GGA-PBEsol gives a (10-10)-oriented Ta2Nb surface in P-3m1 (12.0 Å thick film) a surface energy of 2.97 J m-2.
r²SCAN gives a (100)-oriented NbW4Mo surface in C2/m (15.5 Å thick film) a workfunction of 4.26 eV.
HSE gives ScZr2Fe in Pnma an electronic DOS in a window of about ±0.4 eV centered on the Fermi energy of 0.780 states/eV per atom.
optPBE-vdW predicts that TaPd2 in I4/mmm has a calculated band gap E_g of 0.00 eV.
PET-MAD-S 1.6 (machine-learned potential) gives the V_La^0 defect in MgLaCu2Ga2 in C2/m (24-atom cell, chemical potentials of the pure elements) a formation energy of 3.58 eV.
v2-sregTM predicts that plutonium in Fddd has an electronic DOS in a window of about ±0.2 eV centered on the Fermi energy of 2.055 states/eV per atom and a mean magnitude of the group velocity on the Fermi surface of 2.480 10⁵ m/s.
r²SCAN gives a neutral Al vacancy (next to 2 Al, 8 Cu and 1 Ni) in NiCu5Al4 in Cm (30-atom cell, from the pure elements) a formation energy of 2.13 eV.
GGA-PBEsol predicts that a (110)-oriented LaScZn2 surface in P4/mmm (7.3 Å thick film) has a surface energy of 1.08 J m-2.
GGA-PBEsol gives the V_Pd^0 defect in Fe2PtPdNi8 in P4/mmm (48-atom cell, chemical potentials of the pure elements) a formation energy of 1.30 eV.
r²SCAN gives Sb substituting for Al in TiCu2Al in Fm-3m (1 in 8) an electronic DOS in a window of about ±0.4 eV centered on the Fermi energy of 0.443 states/eV per atom.
PBEsol+DMFT gives the (110) surface of FeIr4Zn in P4/mmm (7.6 Å film) (remark: not the ground state) a maximum dynamically screened moment of a d shell in the paramagnetic state of 2.202 μ_B and a largest unscreened (instantaneous) d-shell local moment of 2.601 μ_B.
r²SCAN predicts that a (110)-oriented elpasolite-type Cs2NaAlF6 surface (9.1 Å thick film) has an electron affinity (EA) of 1.30 eV.
r²SCAN gives SrCuGe in I4_1md an electronic DOS in a window of about ±0.2 eV centered on the Fermi energy of 0.440 states/eV per atom.
r2SCAN+D4 predicts that LiHZnCO4 in Pmn2_1 has a calculated widest gap in the density of states around E_F of 4.551 eV and a calculated energy separation between the highest filled and lowest empty states of 4.551 eV.
r2SCAN+D3(BJ) gives a neutral O vacancy (site 2 of 4) in Mg2ZnO3 in Cmmm (48-atom cell, from the pure elements) a formation energy of 6.24 eV.
rVV10 predicts that Na4La2TcReN8 in C2 has a CBM effective mass of 0.81 mₑ.